First-principles data

We ran optB88-vdW//rev-vdW-DF2 on the surface reaction MoF* + H* = Mo* + HF* on the (111) facet of Mo (remark: the same calculation in rev-vdW-DF2 missed its lab check; the saddle is only one stage's, and another may be higher; DFT didn't follow the whole path) and found that its ΔE‡ from the separately adsorbed reactants is 2.02 eV.
We ran RPBE//rev-vdW-DF2 on the reaction Ru(C6H6)(chd)* + O* → Ru(chd)* + cyclo[CH(O)CHCHCHCHCH]* on Ru(0001) (chd: 1,3-cyclohexadiene) (remark: the path may rise further; only an estimate, as no saddle converged) and found that its ΔE‡ from the separately adsorbed reactants is 1.23 eV.